DFT results

r2SCAN gives ZnMgLa2 (space group #123) a reflectance at a wavelength of 450 nm of 64 %, a reflectance at a wavelength of 550 nm of 60 %, a reflectance at a wavelength of 633 nm of 61 % and a reflectance at a wavelength of 650 nm of 61 %.

r2SCAN+rVV10 gives In2TlNaI4 (space group #10) an electron effective mass for density of states calculations of 0.34 m₀, an effective density of states at the conduction band edge at 300 K of 5e+18 per cm³, an energy distance from the lowest conduction band to the next of 0.04 eV, a mh of 0.30 m₀, a DOS effective mass m*_DOS (holes) of 0.29 m₀ and an effective DOS Nv (T = 300 K) of 4e+18 per cm³.

r2SCAN+U shifted to the HSE06 gap gives K2Mo(BO3)2 (space group P-1) a 589 nm refractive index for polarization 26° off the c-axis of 1.76, a real part of the refractive index at 589 nm with the electric field 37° off the b axis of 1.92 and a n(589 nm) at 23° from the a axis of 2.02.

r2SCAN predicts that Rh2CaSr2 (space group #71) has a stiffness coefficient c11 of 81.2 GPa, a stiffness coefficient c12 of 37.8 GPa, a stiffness coefficient c13 of 36.3 GPa, a stiffness coefficient c22 of 85.4 GPa, a stiffness coefficient c23 of 16.0 GPa and a stiffness coefficient c33 of 53.8 GPa.

r2SCAN predicts that BaPd2As2 (space group P4/nmm) has a Bader volume averaged over Ba sites of 24.3 Å3, a Bader volume averaged over Pd sites of 19.7 Å3 and a Bader volume averaged over As sites of 21.0 Å3.

r2SCAN+U gives quadruple perovskite Fe4Cu3GdO12 a CBM effective mass of 15.00 m₀.

r2SCAN with spin–orbit coupling predicts that BaTeO3 (space group P21/c) has a VB spin splitting of 0.00 meV, a spin-splitting parameter α of the valence band of 0.00 eV Å, a conduction-band spin splitting of 0.00 meV and a spin-splitting strength α in the conduction band of 0.00 eV Å.

r2SCAN predicts that SnTi3O (space group #221) has a modulus of the Ti atomic spin moment with SO coupling of 0.66 μ_B and a total ms (with SOC) of 3.42 μB per formula unit.

r2SCAN predicts that AgBaSi2 (space group #63) has a mean atoms-in-molecules (AIM) charge on Ba of 1.23 e, a mean atoms-in-molecules (AIM) charge on Ag of -0.28 e and a mean atoms-in-molecules (AIM) charge on Si of -0.47 e.

r2SCAN gives ruarsite (RuAsS) a hole eff. mass (5° from a) of 0.98 m₀, a mh* along b of 1.0 m₀ and a hole effective mass at 5° from the normal to the ab plane of 1.9 m₀.

r2SCAN+rVV10 predicts that C4H10CuIN2 (space group #12) has a per-atom electron population of the occupied C(2p) states of 2.7, a VBM-referenced center of mass of the occupied C 2p partial DOS of -7.09 eV, a per-atom electron population of the occupied I(5p) states of 5.6 and a VBM-referenced center of mass of the occupied I 5p partial DOS of -3.19 eV.

r2SCAN+rVV10 gives C32H24N6O2 (space group #2) a dNN(C–H) of 1.08 angstrom, a dNN(C–N) of 1.33 angstrom and a dNN(C–O) of 1.35 angstrom.

HSE06 gives CdCaSrO2Cl2 (space group #8) a calculated energy band gap of 4.7 eV.

HSE06 gives TaCuRb2S4 (space group #70) a calculated energy band gap of 3.4 eV.

r2SCAN predicts that Y2Na2B2TeO10 (space group #14) has a Bader volume averaged over Na sites of 8.8 Å3, a Bader volume averaged over Y sites of 12.3 Å3, a Bader volume averaged over B sites of 1.5 Å3, a Bader volume averaged over Te sites of 8.4 Å3 and a Bader volume averaged over O sites of 15.1 Å3.

r2SCAN+rVV10 predicts that B2P2N2Br4Cl6 (space group #64) has an electron mass parallel to the a-axis of 2.9 m₀, an electron mass parallel to the b-axis of 4.7 m₀ and an effective mass of electrons along the crystallographic c axis of 16 m₀.